Computed values

TASK run on Ga vacancy near the pseudomorphic In0.5Ga0.5As/InP(001) interface, 8.1 Å into the In0.5Ga0.5As from interface 1, at a site bonded to 4 As (remark: one site in one model; the defect moves or rebonds away from this site; not converged with the cell's size; the same calculation in HSE06 missed its lab check) finished: Fermi level position above the In0.5Ga0.5As VBM where the stable charge state changes between +1 and -3 = 0.43 eV